Simulation summary

With DFT-PBEsol, we obtain for the band of the Hf-Cl stretch of Cl bonded to Hf (one mode per cell) at the reacting site after the step Zr-O-H* + HfCl4 → Zr-O-HfCl3* + HCl (earlier: ZrCl4 binds at O-H and loses Cl as HCl, then H2O replaces the grafted group's Cl with OH, releasing HCl (three times)) on low-cristobalite SiO2(101) (single-silanol coverage: 4.9 nm⁻²) (1.6 nm² cell) (remark: the product may have lower forms) a d_avg of the bonds involved in the stretching mode of 2.387 Å.
Calculations on the band of the antisymmetric C-H stretch of CH3 bonded to Si (the higher in wavenumber of 2 such; 2 modes per cell) at the reacting site after the step SiMe3(NMe2) → SiMe3* + NMe2* on adsorbate-free β-Si3N4(0001) surface (1.5 nm² cell) with r2SCAN+rVV10 (remark: the product may have lower forms) yield a d_avg of the bonds involved in the stretching mode of 1.084 Å and a bond-projected interatomic force constant in Cartesian coordinates of 32.0 eV/Å².
Calculations on the band of the symmetric Mo-C stretch of CH3 bonded to three Mo (one mode per cell) at the reacting site after the step NMe2* → NMe* + CH3* (earlier: NMe2 is adsorbed alone) on Mo(110) with no preadsorbed species (1.1 nm² cell) with rev-vdW-DF2 (remark: the product may have lower forms) yield a d_avg of the bonds involved in the stretching mode of 2.350 Å.
With r2SCAN+rVV10, we obtain for the band of the Si-H stretch of SiH3 bonded to Si (mixed with the Si-H stretch of SiH3 bonded to C; one mode per cell) at the reacting site after the step Si2H6(g) → SiH3* + SiH3* (at the two atoms of one dimer (bare Si and bare C)) on Si(001)-2×1 with adsorbed H on all spectator sites (2.4 nm² cell) (remark: the product may have lower forms) a d_avg of the bonds involved in the stretching mode of 1.486 Å, a bond-projected interatomic force constant in Cartesian coordinates of 16.6 eV/Å² and a relative weight of the specified vibration in the band of 73 %.
Calculations on the band of the Ir-H stretch of IrH bonded to 9 Ir and Si (one mode per cell) at the reacting site after the step SiH3* → SiH2* + H* (earlier: SiH4 dissociates at its bond to H) on Ir(111) with no preadsorbed species (1.0 nm² cell) with DFT-PBEsol (remark: one H had left the Si atom beforehand, which the equation doesn't show; the product may have lower forms) yield a d_avg of the bonds involved in the stretching mode of 1.613 Å.